beta-PbO2 (space group P42/mnm), (100) surface, 7.5 Å film
functional: r2SCAN meta-GGA
IP: 7.8 eV

TaNb12Sb3 (space group Pmmm)
functional: rev-vdW-DF2
remark: doubtful: it includes the strain energy of another functional's geometry
ΔHf: -0.2 eV per atom

B2 ruthenium aluminide (space group Pm-3m, #221), scandium dopant on a ruthenium site (Sc_{Ru}), 1/16 substitution
functional: PET-OMat-S (machine-learned potential)
energy of substitution: 0.2 eV

LaTl5Te4 (space group C2/m, #12), (010) facet, 9.2 Å thick film
functional: N12
IP: 4.1 eV

Sc2Pd4ZnIn (space group R-3m, #166)
functional: r2SCAN meta-GGA
ΔHf: -0.8 eV per atom

La2RuPt3P4 (space group P-4m2)
functional: DFT (PBEsol)
DOS within ~0.4 eV of EF: 0.460 states/eV per atom

Co3Pd (space group I4/mmm, #139), copper dopant on a cobalt site (Cu_{Co}) (site 2 of 2), 16.7% Cu substitution
functional: vdW-DF2
DOS within ~0.4 eV of EF: 1.050 states/eV per atom
spin polarization around the Fermi energy: -73.00 %
net spin magnetisation per cell: 9.332 μB
maximum local spin moment: 1.804 μB

CsNaHgTe2 (space group I-4m2, #119), (100) facet, 11.9 Å thick film
functional: r2SCAN meta-GGA
E_surf: 0.3 J m⁻²

RuCuZn2 (space group R-3m, #166), (10-10) facet, 7.7 Å thick film
functional: r²SCAN+D3(BJ)
workfunction: 4.4 eV

BeZn3S4 (space group I-42m, #121), (100) facet, 7.8 Å thick film
functional: PET-OMat-S (machine-learned potential)
E_surf: 1.2 J m⁻²

Pb8S3SeTe4 (space group R-3m, #166), neutral antisite selenium on the lead sublattice (Se_{Pb}) (next to 3 S and 3 Te), 32-atom cell, μi = μi(pure element)
functional: DFT (PBEsol)
formation energy E_f: 1.9 eV

ZrSnS4 (space group Cm, #8), 2D slab, 1-layer slab
functional: r²SCAN+D3(BJ)
conduction band minimum below the vacuum level: 6.3 eV

RbKZnGe (space group Amm2, #38)
functional: HSE06 hybrid DFT
volume: 34 Å3/atom

LaCoNiAs2 (space group Cmme, #67), silicon dopant on an arsenic site (Si_{As}) (4-fold site), 1/12 substitution
functional: HSE06 hybrid DFT
energy of substitution: 0.4 eV

MgYAuCu, (110)-oriented slab, roughly 7 angstroms thick
functional: SCAN+rVV10
remark: doubtful
workfunction: 3.5 eV

CaNiAl (space group Pbcm, #57)
functional: HSE06 hybrid DFT
remark: doubtful: it includes the strain energy of another functional's geometry
ΔHf: -0.4 eV per atom

Nb3Mo3CoAl (space group R3, #146), gold dopant on a cobalt site (Au_{Co}), 1/4 substitution
functional: r2SCAN meta-GGA
unit-cell parameter a: 7.128 Å
lattice parameter c: 8.720 Å
avg. dopant–NN distance (12 neighbors): 2.875 Å
per-atom volume change ΔV/V0: 1.211 %

MgAuAg3 (space group Cmcm, #63), (001) facet, 8.1 Å thick film
functional: r2SCAN meta-GGA
E_surf: 1.1 J m⁻²

half-Heusler TiPtGe (space group F-43m), Rh substituting for Ti, 1 in 8
functional: DFT (PBEsol)
energy of substitution: 3.8 eV

TaIr (space group Pmma), (001) surface, 14.4 Å film
functional: vdW-DF-cx
workfunction: 4.3 eV

Mg2AgGaS4 (space group I-42m, #121)
functional: r2SCAN meta-GGA
volume: 22 Å3/atom

SrRhBi (space group P21/m, #11), (010) facet, 11.3 Å thick film
functional: HSEsol
DOS within ~0.2 eV of EF: 0.466 states/eV per atom

FePd2Ni6 (space group C2/m), (100) surface, 10.2 Å film
functional: r2SCAN meta-GGA
DOS within ~0.2 eV of EF: 1.005 states/eV per atom
spin polarization around the Fermi energy: -69.62 %
maximum local spin moment: 3.261 μB

Ca2Ni3CuSi2 (space group P3m1, #156)
functional: HSE06 hybrid DFT
DOS within ~0.4 eV of EF: 0.378 states/eV per atom

CrB-type niobium monoboride, palladium dopant on a niobium site (Pd_{Nb}), 1/14 substitution
functional: HISS+SOC
DOS within ~0.4 eV of EF: 0.228 states/eV per atom

CsBeCuS2 (space group Cmme, #67), gallium dopant on a beryllium site (Ga_{Be}), 1/8 substitution
functional: rVV10
remark: doubtful: it includes the strain energy of another functional's geometry
energy of substitution: 2.1 eV

CaMgFe6O10 (space group Amm2)
functional: HLE17
total magnetic moment per atom: 1.6 μB/atom

SrRh2P2 (space group I4/mmm, #139), neutral antisite phosphorus on the rhodium sublattice (P_{Rh}), 25-atom cell, μi = μi(pure element)
functional: SevenNet-l3i5 (machine-learned potential)
formation energy E_f: 2.4 eV

Rb5NaO2Te (space group P4/mmm, #123), neutral vacant oxygen site (Va_{O}), 36-atom cell, μi = μi(pure element)
functional: DFT (PBEsol)
formation energy E_f: 2.8 eV

Au2Cu (space group I4/mmm, #139), gallium dopant on a gold site (Ga_{Au}), 1/18 substitution
functional: r2SCAN meta-GGA
energy of substitution: -0.1 eV

Hf2Ga2Al (space group Fdd2, #43)
functional: PET-OMAD-S (machine-learned potential)
G_VRH: 63.27 GPa
Young's modulus E in the Hill approximation: 159.8 GPa
Poisson's ratio (Voigt–Reuss–Hill average): 0.263
longitudinal sound velocity vl (polycrystalline): 4.417 km s⁻¹
aggregate shear-wave velocity VS: 2.506 km s⁻¹
Debye temperature from elastic constants: 321.0 K

Ti3Ir3SiGe2 (space group P-62m, #189)
functional: r2SCAN meta-GGA
ΔHf: -0.9 eV per atom